DFT results

Al(N(CH3)2)2Cp adsorbed on Al-terminated θ-CuAl2(001)
functional: rev-vdW-DF2
remark: this method missed its lab check
energy of formation from gaseous Al(N(CH₃)₂)2Cp: -2.61 eV
ΔE_form (ref. Al(s), CH₄(g), NH₃(g), H₂(g)): 6.62 eV